We ran DFT (PBEsol) on Cd2Hg3Se5 (R3m) and found that its calculated band gap is 0.0 eV.

When monoclinic K2 O6 Ti1 Zr1 (Cm, No. 8) (+1.6% uniaxial strain along [100], other dimensions held) is calculated with DD-r2SCANH, the calculated band gap is 4.8 eV.

We ran r2SCAN-L on orthorhombic Ni3 Ti1 (Pmmn, No. 59) and found that its calculated band gap is 0.0 eV.

We ran AM05 on rhombohedral Cl6 In2 La1 Tl1 (R3, No. 146) and found that its calculated band gap is 3.3 eV.

When Ti3Ni13 (P-6m2) is calculated with DFT (PBEsol), the calculated band gap is 0.0 eV.

We ran HSE06+D3(BJ) on orthorhombic C6H6O7 (P2_12_12_1, No. 19) (at 1 GPa) and found that its calculated band gap is 6.2 eV.

When cubic Ba1 F6 Sn1 (Fm-3m, No. 225) (+1.6% biaxial strain in the (111) plane) is calculated with r2SCAN+rVV10, the calculated band gap is 6.7 eV.

When triclinic C6H22Br4N2Sn (P-1, No. 2) (at 2 GPa) is calculated with EV93, the calculated band gap is 4.4 eV.

We ran DFT (PBEsol) on Li2Ba2SbBi (P-6m2) (+4.5% shear strain between [0001] and [11-20]) and found that its calculated band gap is 0.5 eV.

When orthorhombic Mg2 O7 Zn5 (Imm2, No. 44) (Imm2 order with 43% unlike pairs) is calculated with r2SCAN meta-GGA, the calculated band gap is 1.7 eV.

When rhombohedral In1 Se1 Sn1 (R-3m, No. 166) is calculated with optPBE-vdW, the calculated band gap is 0.0 eV.

When tetragonal Co8 Ti1 W3 (P-4m2, No. 115) is calculated with PBEsol+DMFT, the calculated band gap is 0.0 eV.

When trigonal Br6 Cs1 Ge1 Sb1 (P312, No. 149) is calculated with HSE06 hybrid DFT, the calculated band gap is 3.5 eV.

When BeHg3Te4 (I-42m) is calculated with PBE0, the calculated band gap is 1.4 eV.

When rhombohedral Cl1 F6 K1 (R-3m, No. 166) (+1.6% biaxial strain in the (11-20) plane, other dimensions held) is calculated with HSE06 hybrid DFT, the calculated band gap is 4.5 eV.

When monoclinic O5 P1 V1 (C2/c, No. 15) is calculated with HSE06 hybrid DFT, the calculated band gap is 2.4 eV.

We ran HSE06 hybrid DFT on monoclinic Co1 H6 Na1 Pb1 (Cm, No. 8) and found that its calculated band gap is 2.7 eV.

We ran DFT (PBEsol) on orthorhombic Cl4 Cu2 Mg1 (Aem2, No. 39) (at 2 GPa) and found that its calculated band gap is 1.3 eV.

We ran HSE06 hybrid DFT on rhombohedral Hg1 La1 S1 Sb1 (R-3m, No. 166) and found that its calculated band gap is 0.0 eV.

We ran HSE06 hybrid DFT on monoclinic Cd1 K1 Li1 Se2 (C2/m, No. 12) and found that its calculated band gap is 2.4 eV.

When tetragonal Hf3 Te1 (I-4, No. 82) is calculated with HISS, the calculated band gap is 0.0 eV.

We ran HSE06+D3(BJ) on triclinic C36H30N4 (P-1, No. 2) (at 2 GPa) and found that its calculated band gap is 1.2 eV.

When monoclinic Co2 Cu1 V1 Zr2 (P2_1/m, No. 11) is calculated with r2SCAN+rVV10, the calculated band gap is 0.0 eV.

We ran HISS on orthorhombic UB2C and found that its calculated band gap is 0.0 eV. In the lab, UB2C (β, rhombohedral, R-3m) shows a band gap of 0 eV (a metal, no gap).